According to rev-vdW-DF2//r2SCAN+rVV10, the reaction Cl* + H* → HCl(g) (recombinative desorption; both atoms leave one Ge atom) with both atoms from the first of two neighbouring top atoms that aren't dimerised (GeH-Cl and GeH-H) on 2×1-reconstructed Si(001), otherwise H-terminated (2.36 nm² simulation cell) (remark: r2SCAN+rVV10 missed its lab check on barriers) has an activation energy of 1.67 eV and an Ea,rev (from adsorbed products) of 0.66 eV.

At the ωB97M-V//r2SCAN+rVV10 with a CCSD(T) cluster correction level, the reaction O-Si(OEt)3* + H2O → O-Si(OH)(OEt)2* + EtOH (co-reactant's ligand exchange; following O-H* + Si(OEt)4 → O-Si(OEt)3* + EtOH; the grafted Si is bonded to one O of the surface) on amorphous SiO2 surface bearing 4.1 OH groups per nm² (1.45 nm² simulation cell) (remark: r2SCAN+rVV10 missed its lab check on barriers; a higher saddle may lie on the way; a lower path may exist; one patch of a glass that a learned potential made) shows an Ea (relative to the adsorbed state) of 1.29 eV, a relative energy of the transition state (zero = separated reactants) of 0.82 eV and an Ea,rev (from adsorbed products) of 0.78 eV.

At the HSE06-D3(BJ)//r2SCAN+rVV10 with a CCSD(T) cluster correction level, the reaction O-H* + MoO2Cl2 → O-MoO2Cl* + HCl (first ligand exchange) on Si0.5Ge0.5(100), with OH on each dimer's Si and H on its Ge, on alternate sides of the row (1.22 nm² simulation cell) (remark: r2SCAN+rVV10 missed its lab check on barriers; one random arrangement of the alloy) shows an Ea (relative to the adsorbed state) of 0.74 eV, an Ea,rev (from adsorbed products) of 0.75 eV and a ΔE‡_overall, largest rise from any state to a subsequent one, desorption step included of 0.74 eV.

According to HSE06-D3(BJ)//r2SCAN+rVV10, the reaction O-H* + Mo(NtBu)2(NMe2)2 → O-Mo(NtBu)2(NMe2)* + HNMe2 (Mo(NtBu)2(NMe2)2 = bis(tert-butylimido)bis(dimethylamido)molybdenum) at a full inhibitor layer of aniline (bound by aniline + OH* → C6H6N* + H2O; 4.5 per nm²), less one molecule per cell, on a-Al2O3 with an OH site density of 7.2 sites/nm² (1.11 nm² periodic slab model) (remark: not checked against measurements; crowded by its periodic images; from a constrained structure, not a true saddle; one patch of a glass that a learned potential made; the slab has a lower form) has an activation energy Ea referenced to the adsorbed state of 6.62 eV.

At the rev-vdW-DF2//r2SCAN+rVV10 level, the reaction O-H* + O-HfCl3* → (O)2HfCl2* + HCl (later ligand exchange; following O-H* + HfCl4 → O-HfCl3* + HCl; the grafted Hf is bonded to two O and one OH of the surface) on hydroxylated monoclinic HfO2(-111), with 2.3 terminal OH and 2.3 bridging OH per nm² (1.31 nm² cell) (remark: r2SCAN+rVV10 missed its lab check on barriers) shows an activation energy of 1.40 eV, an Ea,rev (from adsorbed products) of 0.02 eV and a ΔE‡_overall, largest rise from any state to a subsequent one, desorption step included of 1.78 eV.

At the r2SCAN+rVV10 level, the reaction Mg(C5H5)2(g) → MgC5H5* + C5H5* (dissociative adsorption; MgC5H5 goes to the Ga atom and C5H5 to the P atom) at two top atoms that surface each other across a trough (bare Ga and bare P) on unpassivated clean GaP(110) surface (1.25 nm² simulation cell) (remark: this method missed its lab check on barriers; the saddle covers only part of the step) shows an Ea (relative to the adsorbed state) of 1.01 eV, a relative energy of the transition state (zero = separated reactants) of -0.05 eV, a reverse barrier (from the adsorbed state) of 0.26 eV and an energetic span δE, max(Ej − Ei) with state j after state i of 1.01 eV.

At the HSE06-D3(BJ)//r2SCAN+rVV10 level, the reaction O-H* + HfI4 → O-HfI3* + HI on a-Ta2O5 with an OH site density of 4.7 sites/nm² (1.27 nm² periodic slab model) (remark: r2SCAN+rVV10 missed its lab check on barriers; includes a surface proton's move; one patch of a glass that a learned potential made; the slab has a lower form) shows an activation energy Ea referenced to the adsorbed state of 0.81 eV.

According to rev-vdW-DF2//r2SCAN+rVV10, the etch step CH3F(g) → CH3 (on 3 Ti) + F (on 3 Ti) (CH3F breaking its C-F bond) on uncovered Ti(0001) surface (in-plane supercell area: 1.19 nm2) (remark: not checked against measurements; its electronic state is in doubt; r2SCAN+rVV10's magnetism here may be an artefact) has an activation energy Ea, referenced to the adsorbed state of 0.25 eV, an apparent activation barrier relative to the separated reactants of -0.21 eV and a reverse activation energy of 4.02 eV.

According to rev-vdW-DF2//r2SCAN+rVV10, the reaction Hf(NMe2)4 → Hf(NMe2)3* + NMe2* (Hf(NMe2)4 = tetrakis(dimethylamido)hafnium) on amorphous MoO3 with 4.1 OH per nm² (a model of molybdenum's native oxide) (1.46 nm² cell) (remark: r2SCAN+rVV10 missed its lab check on barriers; an electron probably moves on adsorption; from a constrained structure, not a true saddle; one patch of a glass that a learned potential made) has an activation energy Ea referenced to the adsorbed state of 0.74 eV.

According to r2SCAN+rVV10, the reaction C4H7O* + H2O → butanal + OH* at a full inhibitor layer of butanal (bound by butanal → C4H7O* + ½ H2; 3.8 per nm²) on Ru (0001), bare (1.57 nm² periodic slab model) (remark: this method missed its lab check on layers' densities and losses; includes a rearrangement of the surface) has an activation energy Ea referenced to the adsorbed state of 0.59 eV.

According to HSE06-D3(BJ)//r2SCAN+rVV10, the reaction MoOF3* + H2 → MoHOF2* + HF on amorphous Si3N4 with 4.3 NH2 and 4.3 NH per nm², carrying the product of N-H* + MoOF4 → N-MoOF3* + HF (1.16 nm² cell) (remark: not checked against measurements; an unconfirmed saddle; its edge-sharing tetrahedra may be unusually reactive; one patch of a glass that a learned potential made; the slab has a lower form) has an activation energy Ea referenced to the adsorbed state of 1.48 eV and a ΔETS (vs. separated reactants) of 1.38 eV.

According to HSE06-D3(BJ)//r2SCAN+rVV10, the reaction H* + H* → H2(g) (recombinative desorption) at two neighbouring top atoms (C-H and C-H) on H-covered diamond(111) (computational cell spanning 0.88 nm^2) (remark: r2SCAN+rVV10 missed its lab check on barriers; a spin crossing wasn't calculated) has an activation energy of 4.48 eV and an effective activation barrier E_eff (maximum height of any state above any preceding state, desorption included) of 4.48 eV.

At the optB88-vdW//r2SCAN+rVV10 level, the reaction C5HF6O2* + H2 → Hhfac + H* at a full inhibitor layer of hexafluoroacetylacetone (enol) (bound by Hhfac → C5HO2F6* + ½ H2; 2.0 per nm²) on W (110), bare (1.48 nm² periodic slab model) (remark: r2SCAN+rVV10 missed its lab check on layers' densities and losses; the adsorbed molecule has a nearly broken bond) shows an activation energy Ea referenced to the adsorbed state of 1.26 eV.

According to ωB97M-V//r2SCAN+rVV10, the reaction N-H* + MoO2(acac)2 → N-MoO(OH)(acac)2* (MoO2(acac)2 = bis(acetylacetonato)dioxomolybdenum) on AlN(0001) with every outermost Al atom capped, 75% by NH2 and 25% by NH3 (1.00 nm² periodic slab model) (remark: r2SCAN+rVV10 missed its lab check on barriers; a higher saddle may lie on the way; crowded by its periodic images; other bonds change too; the polar slab has an unscreened field) has an activation energy Ea referenced to the adsorbed state of 1.49 eV and a ΔETS (vs. separated reactants) of 0.37 eV.